{"formula": "SrGeN2(001)", "sg": "P21/c", "case": "5.2 Å film", "xc": "r²SCAN+SOC", "remark": "doubtful: it includes the strain energy of another functional's geometry", "surface energy per unit area [J m-2]": 1.27}
{"formula": "Pt-Ag-Cu compound PtAg2Cu4", "sg": "R3m", "case": "(11-20) slab, 4.1 Å film", "xc": "GGA-PBEsol", "surface energy per unit area [J m-2]": 1.68}
{"formula": "Tl4SSe(010)", "sg": "C2/m", "case": "4.4 Å film", "xc": "HSE06 hybrid DFT", "remark": "doubtful: it includes the strain energy of another functional's geometry", "surface energy per unit area [J m-2]": 0.18}
{"formula": "AlIn4P4Sb(100)", "sg": "I-4m2", "case": "4.2 Å film", "xc": "PET-OMat-S (machine-learned potential)", "surface energy per unit area [J m-2]": 0.44}
{"formula": "Nb-Ir-Zn compound Nb3Ir4Zn", "sg": "P4/mmm", "case": "(110) slab, 4.0 Å film", "xc": "PET-OMat-S (machine-learned potential)", "surface energy per unit area [J m-2]": 2.32}
{"formula": "Pt-Cu-Ga compound Pt4CuGa", "sg": "C2/m", "case": "(100) slab, 11.0 Å film", "xc": "HSE06 hybrid DFT", "remark": "doubtful: it includes the strain energy of another functional's geometry", "surface energy per unit area [J m-2]": 1.78}
{"formula": "UIrSi3 (uranium iridium silicide)", "sg": "I4mm", "case": "(100) slab, 6.2 Å film", "xc": "MACE-MPA-0 (machine-learned potential)", "surface energy per unit area [J m-2]": 1.46}
{"formula": "Sc5CoGa4", "sg": "P4/mmm", "case": "(110) surface, 9.1 Å film", "xc": "HSE06 hybrid DFT", "remark": "doubtful: it includes the strain energy of another functional's geometry", "surface energy per unit area [J m-2]": 1.34}
{"formula": "L10 NiCo(110)", "case": "5.1 Å film", "xc": "r²SCAN+SOC", "remark": "doubtful: it includes the strain energy of another functional's geometry", "surface energy per unit area [J m-2]": 2.48}
{"formula": "Pd-Sn compound PdSn", "sg": "P63/mmc", "case": "(10-10) slab, 10.6 Å film", "xc": "PET-MAD-S 1.6 (machine-learned potential)", "surface energy per unit area [J m-2]": 0.92}
{"formula": "In2Ga2PSb3", "sg": "P3m1", "case": "(11-20) surface, 6.5 Å film", "xc": "GGA-PBEsol", "surface energy per unit area [J m-2]": 0.46}
{"formula": "HfTaVC2 (hafnium tantalum vanadium carbide)", "sg": "R3m", "case": "(11-20) slab, 9.3 Å film", "xc": "HSE03", "remark": "doubtful: it includes the strain energy of another functional's geometry", "surface energy per unit area [J m-2]": 3.17}
{"formula": "SrBiO2Cl", "sg": "P21/m", "case": "(010) surface, 6.3 Å film", "xc": "MACE-MPA-0 (machine-learned potential)", "surface energy per unit area [J m-2]": 0.53}
{"formula": "Mg-Bi compound Mg5Bi", "sg": "P-62m", "case": "(10-10) slab, 4.8 Å film", "xc": "HSE06 hybrid DFT", "remark": "doubtful: it includes the strain energy of another functional's geometry", "surface energy per unit area [J m-2]": 0.69}
{"formula": "Y-Cu-Ga compound Y2Cu2Ga", "sg": "C2/c", "case": "(010) slab, 10.8 Å film", "xc": "PET-MAD-S 1.6 (machine-learned potential)", "surface energy per unit area [J m-2]": 1.32}
{"formula": "Ti-Mo compound Ti3Mo", "sg": "Imma", "case": "(110) slab, 9.0 Å film", "xc": "optB88-vdW", "remark": "doubtful: it includes the strain energy of another functional's geometry", "surface energy per unit area [J m-2]": 2.11}
{"formula": "FePTe(001)", "sg": "P21/c", "case": "13.7 Å film", "xc": "MACE-MPA-0 (machine-learned potential)", "surface energy per unit area [J m-2]": 0.80}
{"formula": "Au6GeBi2", "sg": "P-3m1", "case": "(0001) surface, 17.4 Å film", "xc": "r2SCAN meta-GGA", "remark": "doubtful: it includes the strain energy of another functional's geometry", "surface energy per unit area [J m-2]": 0.65}
{"formula": "Mg-Ag-Bi compound MgAgBi", "sg": "F-43m", "case": "(110) slab, 11.7 Å film", "xc": "GGA-PBEsol", "surface energy per unit area [J m-2]": 0.62}
{"formula": "Sc-Zr-In compound ScZr2In3", "sg": "Cmmm", "case": "(010) slab, 13.3 Å film", "xc": "optB88-vdW", "remark": "doubtful: it includes the strain energy of another functional's geometry", "surface energy per unit area [J m-2]": 1.40}
{"formula": "GaB3N3P(11-20)", "sg": "P3m1", "case": "7.2 Å film", "xc": "r2SCAN meta-GGA", "surface energy per unit area [J m-2]": -0.04}
{"formula": "chalcopyrite SnMgSb2(110)", "case": "9.2 Å film", "xc": "r2SCAN meta-GGA", "surface energy per unit area [J m-2]": 0.51}
{"formula": "Pd5Ag2", "sg": "C2/c", "case": "(100) surface, 12.3 Å film", "xc": "PET-MAD-S 1.6 (machine-learned potential)", "surface energy per unit area [J m-2]": 1.79}
{"formula": "Nb-Mo-Ru compound Nb3MoRu2", "sg": "P4/mmm", "case": "(110) slab, 4.5 Å film", "xc": "GGA-PBEsol", "surface energy per unit area [J m-2]": 2.49}